Calculated properties

an added boron atom in amorphous WSi2 (in one cell, at the most stable site, with nearby atoms Si 1.99, Si 2.03, Si 2.04, Si 2.14, W 2.27, W 2.29 Å away) was studied in DFT-r2SCAN (remark: a learned potential made the glass), where its Bader charge of B equals -1.90 e, its rough partial volume of B equals 6.4 Å³ and its largest displacement of a host atom (one of Si) equals 1.08 Å.